First-principles data

HSE06-D3(BJ)//r2SCAN+rVV10 predicts that the etch step (*Si)3Si• + PF5(g) → (*Si)3SiF + PF4(g) (the dangling bond taking F from PF5) on H-terminated Si(111) (one H per surface Si atom) (1.15 nm² cell) (remark: its k-points omit Γ, so the gap may be too wide) has a theoretical gap of the thin slab with its surface states (before the step) of 1.49 eV, a highest occupied level of the slab (before the step, relative to vacuum) of -5.30 eV, a lowest unoccupied level of the slab (before the step, relative to vacuum) of -3.80 eV, a theoretical gap of the thin slab with its surface states (at the transition state) of 0.99 eV, a theoretical gap of the thin slab with its surface states (after the step, with any gaseous product gone) of 1.84 eV and a highest occupied level of the slab (after the step, with any gaseous product gone, relative to vacuum) of -5.50 eV. r²SCAN predicts that a Si dangling bond (backed by three O) with added OH near the interface of SiO2 on Si0.75Ge0.25(110) strained to Si (4.3 Å into the amorphous SiO2 from interface 2) (remark: one site in one model; this method missed its lab check) has a O-H bond length (charge state 0) of 0.969 Å, a harmonic O-H stretch wavenumber (charge state 0) of 3629 cm-1, an anharmonic O-H stretch wavenumber (charge state 0) of 3388 cm-1, a harmonic O-D stretch wavenumber (charge state 0) of 2642 cm-1 and an anharmonic O-D stretch wavenumber (charge state 0) of 2514 cm-1. harmonic transition-state theory on RPBE//rev-vdW-DF2 predicts that the reaction Cu(hfac)2* → Cu(hfac)* + hfac* on Cu(111) (hfac: hexafluoroacetylacetonate) (remark: the reactant is unbound in this method, so this means little) has a log10 of the forward rate constant in s⁻¹ (200 °C) of 12.2, a log10 of the forward rate constant in s⁻¹ (300 °C) of 12.2 and a log10 of the forward rate constant in s⁻¹ (400 °C) of 12.3. r2SCAN+rVV10 predicts that the reaction Si-CH3 + HCl → Si-Cl + CH4 of one molecule with one Si-CH3 bond in amorphous hydrogenated silicon carbonitride (a-SiCN:H) containing 39 at.% hydrogen (Si36N22C28H54 model) (at one 1.87 Å bond picked as typical, with the attacked Si bonded to 1 H and 3 C, and the leaving C to 3 H and 1 Si at angles of 105°, 113° and 114° to the bond, with the molecule beside it, before it reacts) (remark: the glass is a bond-switching model) has a distance from the attacked Si to the leaving C of 1.87 Å, a distance from the attacked Si to the molecule's Cl of 5.20 Å, a distance from the molecule's Cl to the transferred H of 1.37 Å and a distance from the leaving C to the transferred H of 5.12 Å. RPBE + transition-state theory with a kT/h prefactor predicts that intact Hf–O bond near the amorphous HfO2/amorphous InGa3Zn2O8 interface (3.0 Å into the amorphous HfO2 from interface 1, total charge 0, reaction: Hf-O + H2 → Hf-H + H-O) (remark: one path at one site in one model; the reactants have a lower arrangement; not checked against measurements) has a log10 of the zero-point-corrected forward rate per second (at 125 °C) of 8.5 and a log10 of the zero-point-corrected forward rate per second (at 400 °C) of 10.5. BEEF-vdW on rev-vdW-DF2 geometries gives an ordered monolayer of the carboxylic acid C12H22O2 (R-COOH → RCOO* + H*, R = undec-10-enyl, H* on a surface anion) on adsorbate-free α-Al2O3(0001) (2.56 molecules per nm², 1 per cell) (remark: not checked against measurements) a reaction energy per molecule (from the uncoated surface and the gas, negative if favourable) of -2.82 eV. B2GP-PLYP-D3(BJ)//ωB97X-D3(BJ) gives gaseous RhCl2(OH) (name: dichloro(hydroxo)rhodium) (remark: not checked against measurements) an anion vertical detachment energy of 3.78 eV. PBE0-D3(BJ) on r2SCAN+rVV10 geometries predicts that one triplet O2 molecule in a-SiO2 (at one cell's bottleneck, in a ring of 9 Si and 9 O atoms, centred 2.66 Å from the nearest atom of the undisturbed glass, closest contact O to O 2.73 Å) (remark: not checked against measurements; a learned potential made the glass; the search can miss sites where the gas takes an electron or reacts) has a barrier to permeation (highest point of the easiest path through the glass, relative to the free gas) of 0.01 eV and a barrier to diffusion (highest point of the easiest path through the glass, relative to the lowest site) of 0.19 eV. LDA gives wurtzite Al0.75Sc0.25N with Ga on 16.7% of the cation sites ((0001) film at -1% biaxial strain, one quasi-random Al28Sc12Ga8N48 cell, lowest unconstrained path found for polarization reversal in 48 formula units) (remark: not checked against measurements) a switching barrier of 88.6 meV per formula unit. a collision-limit estimate on r2SCAN-D4//PBE0-D3(BJ) predicts that the gas-phase reaction Ge(NMe2)2 → Ge(NMe2) + NMe2 (remark: not checked against measurements) has a log10 of an upper bound on the high-pressure rate constant in s⁻¹ (200 °C) of -9.5, a log10 of an upper bound on the high-pressure rate constant in s⁻¹ (300 °C) of -4.4 and a log10 of an upper bound on the high-pressure rate constant in s⁻¹ (400 °C) of -0.9. r2SCAN-D4//ωB97X-D3(BJ) predicts that the gas-phase insertion SiH2Cl2 + SiCl2 → SiHCl2SiHCl2 has a reaction enthalpy at 298 K of -147.2 kJ/mol. transition-state theory on r2SCAN+rVV10 predicts that the reaction N-H* + SiMe3Cl → N-SiMe3* + HCl (SiMe3Cl = chlorotrimethylsilane) on a-Si3N4 slab terminated by NH2 (4.3 nm⁻²) and NH (4.3 nm⁻²) (1.16 nm² cell, gas at 10 Pa) (remark: not checked against measurements; its edge-sharing tetrahedra may be unusually reactive; one patch of a glass that a learned potential made; the adsorbed by-product has given its proton to another atom; the slab has a lower form) has a Arrhenius activation energy of desorption of the gaseous product (250 °C) of 0.63 eV, a log10 of the prefactor of desorption of the gaseous product in s⁻¹ (250 °C) of 16.0 and a log10 of the rate constant of desorption of the gaseous product in s⁻¹ (250 °C) of 10.0. HSE06 on r2SCAN geometries gives an O atom (bonded to 2 Ga and 2 Zn; 3.00 Å from the defect) at interstitial H (charge +1; as a hydroxyl; nearest metals In at 2.5 Å, Zn at 2.5 Å, Zn at 2.5 Å, Ga at 2.9 Å and In at 3.2 Å) in non-crystalline In–Ga–Zn oxide with [In]:[Ga]:[Zn] = 1:1:2 (remark: such values missed their lab check; a learned potential made the glass) a quadrupole coupling C_Q of ¹⁷O of -2.34 MHz. PBEsol ΔSCF on r2SCAN geometries predicts that Cl on O's site next to interstitial F in monoclinic ZrO2 (space group P21/c) (charge +2, on the O site with 3 Zr at 2.05 to 2.16 Å, atom: Zr with 6 O at 2.04 to 2.38 Å, 1 F at 2.38 Å and 1 Cl at 2.47 Å, 2.4 Å from the defect) (remark: such values missed their lab check, which had only other elements) has a core-level Zr 3d binding-energy shift (relative to the perfect crystal) of 0.62 eV. optB88-vdW//rev-vdW-DF2 gives the reaction cyclo[C(CH2CH3)CH2CH2CH2CH2]* → cyclo[C(CH2CH3)CH2CH2CH2CH]* + H* on Ru(10-15) (remark: not checked against measurements) a reaction energy (each species adsorbed separately) of -0.71 eV. HSE predicts that an O vacancy near the interface of SiO2 on 4H-SiC(11-20) (4.0 Å into the amorphous SiO2 from interface 2, at a site bonded to 2 Si) (remark: one site in one model; a metastable level; not converged with the cell's size; this method missed its lab check) has a vertical level above valence band of 4H-SiC (charge +2 to +1) of 3.22 eV, a relaxation energy after the vertical transition (charge +2 to +1) of 2.08 eV and a mass-weighted displacement ΔQ between the charge states (+2/+1) of 3.2 amu^½ Å.